Calculated properties

## wet-etch step in which aqueous H₃O⁺ cleaves the Si-Si bond of the Si cluster model Si(SiH₃)F₂-SiH₃ by acid hydrolysis, extra explicit H2O: 3, etchant: 1 mol/L, pathway: direct, no adduct
ωB97M-V/C-PCM//B3LYP-D4 results
remark: this method missed its lab check; the change with temperature is unreliable; probably too high, as the hydronium must stay beside the bond
log10 of the Eyring rate constant per bond (s⁻¹) at 80 °C and 1 M etchant: -14.5
log10 of the Eyring rate constant per bond (s⁻¹) at 160 °C and 1 M etchant: -11.2

## Ru(0001) with no preadsorbed species, band of the symmetric Ru-O stretch of O bonded to C and three Ru (mixed with the skeletal bend at Ru bonded to O and 9 Ru; motion of the slab's own bonds; one mode per cell) at the reacting site before the step OMe* + H* → MeOH (earlier: MeOH dissociates at a bond to H), simulation cell of 1.0 nm²
r2SCAN+rVV10 results
remark: such values missed their lab check in r2SCAN+rVV10
ω_harm: 350 cm⁻¹
harmonic band position after H → D exchange: 333 cm⁻¹

## perovskite SrTiO₃:Zr (1 Zr_Ti per 4 f.u.), epitaxial (001) film, -2% in-plane biaxial strain, P4 symmetry, axes apc ≤ bpc
DFT-LDA results
remark: the same calculation in r2SCAN+rVV10 missed its lab check; for one orientation of the dopants; the cell is polar, so this may be a frozen ferroelectric's response; r2SCAN+rVV10 missed a lab check of how strain shifts anatase's soft mode; omits the quantum motion that keeps real SrTiO3 non-polar
soft-mode frequency along the a axis: 128 cm⁻¹
soft-mode frequency along the b axis: 128 cm⁻¹
c-axis soft-mode frequency: 181 cm⁻¹
a-axis soft-mode contribution normalized to the a-axis ionic dielectric constant: 0.52
soft-mode share of the b-axis lattice permittivity: 0.52
Δε_soft/ε_ion along c: 0.27

## perovskite-phase SrHfO₃ with 2 aluminum substituted for hafnium and 1 oxygen vacancy for every 8 formula units, lowest arrangement found, stress-free, space group Amm2
r2SCAN+rVV10 results
remark: not checked against measurements
average bond length at the Sr sites: 2.704 Å
shortest Sr–ligand distance: 2.451 Å
effective coordination number (ECN) of strontium: 8.8
largest deviation of Sr from its ideal lattice site: 0.17 Å
average bond length at the Hf sites: 2.068 Å
shortest Hf–ligand distance: 2.037 Å